DFT results

Within HSE06 (partly with r²SCAN force constants) + T-matrix and Boltzmann transport, Sb on Zr's site in monoclinic ZrO2 in P21/c (charge +1, no free-carrier scattering, averaged over directions) (remark: the same calculation in r2SCAN missed its lab check on dopants that give free carriers; the defect's scattering is probably a little low; the host's anharmonic force constants fit less well than usual) is found to have a phononic thermal conductivity at 300 K with 1 × 10²¹ defects per cubic centimetre of 5.80 W/mK.
Within r²SCAN + T-matrix and Boltzmann transport, a C interstitial in beta-Ga₂O₃ (charge state +4, free-carrier scattering neglected, defect concentration 1×10²⁰ cm⁻³, lattice parameters b < c < a) (remark: this method missed its lab check on dopants that give free carriers; the defect's scattering is probably a little low) is found to have a κ_L along a at 300 K of 7.79 W/mK, a lattice thermal conductivity along the b axis at 300 K of 10.8 W/mK and a lattice thermal conductivity perpendicular to the ab plane at 300 K of 9.85 W/mK.
An Au dopant on a Hf site in monoclinic HfO₂ (-3 charge state, Au relaxed away from the lattice site into an interstitial–vacancy pair-like configuration, without free-carrier scattering, 1e20 defects per cm³, axes with a < b < c) was studied in PBEsol (partly with r²SCAN force constants) + T-matrix and Boltzmann transport (remark: the same calculation in r2SCAN missed its lab check on dopants that give free carriers; the defect's scattering is probably a little low; the host's anharmonic force constants fit less well than usual), where its κ_L along a at 300 K equals 7.97 W/mK, its lattice thermal conductivity along the b axis at 300 K equals 8.92 W/mK and its lattice thermal conductivity perpendicular to the ab plane at 300 K equals 6.96 W/mK.
Within PBEsol (partly with r²SCAN force constants) + T-matrix and Boltzmann transport, La on C's site in 4H-SiC in P63mc (4H polytype, hexagonal (h) C site, charge +2, 1 unpaired electron, La relaxed off the site, no free-carrier scattering, averaged over directions) (remark: the same calculation in r2SCAN missed its lab check on dopants that give free carriers; the defect's scattering is probably a little low; leaves out scattering by the defect's spin or reorientation; from a small supercell, whose images affect the defect strongly; sensitive to a small gap between the defect's levels) is found to have a lattice thermal conductivity κ_L (300 K, 1e17 defects/cm³) of 419 W/mK, a lattice thermal conductivity κ_L (300 K, 1e18 defects/cm³) of 383 W/mK, a κ_ph (T = 300 K, n_def = 1 × 10¹⁹ cm⁻³) of 257 W/mK and a κ_latt(300 K) at a defect concentration of 1×10²⁰ cm⁻³ of 96.1 W/mK.
A Ti dopant on a B site in cubic BAs in F4̄3m (net charge -1, 2 unpaired e⁻, Ti relaxes off-site to a V-Ti_i-like complex, 1E20 defects/cc, no scattering by free electrons or holes) was studied in PBEsol (partly with r²SCAN force constants) + T-matrix and Boltzmann transport (remark: the same calculation in r2SCAN missed its lab check on dopants that give free carriers; leaves out scattering by the defect's spin or reorientation; from a small supercell, whose images affect the defect strongly; sensitive to a small gap between the defect's levels), where its κ_lat at 300 K with the defects modeled as pure mass disorder equals 394 W/mK and its κ_lat at 300 K with the defect modeled as a pure force-constant perturbation equals 93.7 W/mK.
A Cu interstitial in rock-salt MgO (defect charge +2, spin moment 1 μ_B, phonon-electron scattering not included) was studied in HSE06 (partly with r²SCAN force constants) + T-matrix and Boltzmann transport (remark: the same calculation in r2SCAN missed its lab check on dopants that give free carriers; the defect's scattering is probably a little low; leaves out scattering by the defect's spin or reorientation; may not be converged in the phonon mesh; rough, as an atom is too loosely held to be harmonic), where its lattice thermal conductivity κ_L (300 K, 1e17 defects/cm³) equals 54.7 W/mK, its lattice thermal conductivity κ_L (300 K, 1e18 defects/cm³) equals 53.6 W/mK, its κ_ph (T = 300 K, n_def = 1 × 10¹⁹ cm⁻³) equals 48.0 W/mK, its κ_latt(300 K) at a defect concentration of 1×10²⁰ cm⁻³ equals 28.2 W/mK and its phononic thermal conductivity at 300 K with 1 × 10²¹ defects per cubic centimetre equals 7.83 W/mK.
Within HSE06 (partly with r²SCAN force constants) + T-matrix and Boltzmann transport, a Cd dopant on a Si site in zinc-blende GeSi in F4̄3m (ordered model, q = -2, n_def = 1×10²⁰ cm⁻³, without phonon-carrier scattering) (remark: the same calculation in r2SCAN missed its lab check on dopants that give free carriers; the real, disordered material conducts heat much less well) is found to have a κ_lat at 300 K with the defects modeled as pure mass disorder of 64.2 W/mK and a κ_lat at 300 K with the defect modeled as a pure force-constant perturbation of 60.0 W/mK.
An Au interstitial in zinc-blende InP (defects of charge +1, ignoring scattering from mobile carriers) was studied in PBEsol (partly with r²SCAN force constants) + T-matrix and Boltzmann transport (remark: the same calculation in r2SCAN missed its lab check on dopants that give free carriers; the defect's scattering is probably a little low; rough, as it's largely extrapolated to long waves; rough, as an atom is too loosely held to be harmonic), where its phononic thermal conductivity at 300 K with 1 × 10²¹ defects per cubic centimetre equals 4.99 W/mK.
Within HSE06 (partly with r²SCAN force constants) + T-matrix and Boltzmann transport, a F dopant on a P site in zinc-blende BP (net charge -1 e, 1 unpaired e⁻, F relaxed away from the ideal site, free-carrier scattering not included) (remark: the same calculation in r2SCAN missed its lab check on dopants that give free carriers; leaves out scattering by the defect's spin or reorientation; from a small supercell, whose images affect the defect strongly) is found to have a lattice thermal conductivity κ_L (300 K, 1e17 defects/cm³) of 531 W/mK, a lattice thermal conductivity κ_L (300 K, 1e18 defects/cm³) of 501 W/mK, a κ_ph (T = 300 K, n_def = 1 × 10¹⁹ cm⁻³) of 366 W/mK, a κ_latt(300 K) at a defect concentration of 1×10²⁰ cm⁻³ of 162 W/mK and a phononic thermal conductivity at 300 K with 1 × 10²¹ defects per cubic centimetre of 55.4 W/mK.
Within PBEsol (partly with r²SCAN force constants) + T-matrix and Boltzmann transport, a P dopant on an O site in rutile SnO₂ (q = +3, P relaxed off-site to a vacancy–interstitial-like geometry, no electron–phonon scattering, defect density 1e20 cm⁻³, isotropic average) (remark: the same calculation in r2SCAN missed its lab check on dopants that give free carriers) is found to have a κ_lat at 300 K with the defects modeled as pure mass disorder of 37.6 W/mK.
A Cd dopant on a Si site in beta-Si₃N₄ in P6₃/m (charge state -2, free-carrier scattering neglected, defect concentration 1 × 10²⁰ cm⁻³) was studied in r²SCAN + T-matrix and Boltzmann transport (remark: this method missed its lab check on dopants that give free carriers; the defect's scattering is probably a little low; this method makes the pure crystal's conductivity far too high), where its in-plane (⊥ c) lattice thermal conductivity at 300 K equals 42.3 W/mK and its lattice contribution to the thermal conductivity in the c direction at 300 K equals 76.1 W/mK.
Within r²SCAN + T-matrix and Boltzmann transport, C on N's site in wurtzite AlN in P63mc (charge +5, C relaxed off the site, like an interstitial beside a vacancy, no free-carrier scattering, 1e20 defects/cm³) (remark: this method missed its lab check on dopants that give free carriers; the defect's scattering is probably a little low) is found to have an in-plane (⊥ c) lattice thermal conductivity at 300 K of 98.0 W/mK and a lattice contribution to the thermal conductivity in the c direction at 300 K of 96.9 W/mK.
As on O's site in bixbyite In2O3 in Ia-3 (charge +3, As relaxed off the site, like an interstitial beside a vacancy, no free-carrier scattering) was studied in HSE06 (partly with r²SCAN force constants) + T-matrix and Boltzmann transport (remark: the same calculation in r2SCAN missed its lab check on dopants that give free carriers; the defect's scattering is probably a little low), where its lattice thermal conductivity κ_L (300 K, 1e17 defects/cm³) equals 12.7 W/mK, its lattice thermal conductivity κ_L (300 K, 1e18 defects/cm³) equals 12.6 W/mK, its κ_ph (T = 300 K, n_def = 1 × 10¹⁹ cm⁻³) equals 11.2 W/mK and its κ_latt(300 K) at a defect concentration of 1×10²⁰ cm⁻³ equals 7.19 W/mK.
A Cu interstitial in C in Fd3̄m (q = -2, 1 unpaired spin, defect density 1e20 cm⁻³, without phonon-carrier scattering) was studied in r²SCAN + T-matrix and Boltzmann transport (remark: this method missed its lab check on dopants that give free carriers; leaves out scattering by the defect's spin or reorientation), where its κ_ph at 300 K for a 20 nm phonon-boundary scattering length equals 54.0 W/mK, its κ_ph at 300 K for a 100 nm phonon-boundary scattering length equals 120 W/mK and its κ_ph at 300 K for a 1000 nm phonon-boundary scattering length equals 190 W/mK.
A Co interstitial in diamond cubic Si in Fd3̄m (net charge: +1, unpaired electrons: 2, free-carrier scattering omitted) was studied in r²SCAN + T-matrix and Boltzmann transport (remark: this method missed its lab check on dopants that give free carriers; leaves out scattering by the defect's spin or reorientation), where its lattice thermal conductivity κ_L (300 K, 1e17 defects/cm³) equals 165 W/mK, its lattice thermal conductivity κ_L (300 K, 1e18 defects/cm³) equals 162 W/mK, its κ_ph (T = 300 K, n_def = 1 × 10¹⁹ cm⁻³) equals 143 W/mK, its κ_latt(300 K) at a defect concentration of 1×10²⁰ cm⁻³ equals 90.5 W/mK and its phononic thermal conductivity at 300 K with 1 × 10²¹ defects per cubic centimetre equals 36.5 W/mK.
A S dopant on an O site in alpha-Al₂O₃ (q = +4, S relaxed off-site to a vacancy–interstitial-like geometry, no electron–phonon scattering, defect density 1e20 cm⁻³, isotropic average) was studied in PBEsol (partly with r²SCAN force constants) + T-matrix and Boltzmann transport (remark: the same calculation in r2SCAN missed its lab check on dopants that give free carriers), where its κ_lat at 300 K with the defects modeled as pure mass disorder equals 35.4 W/mK.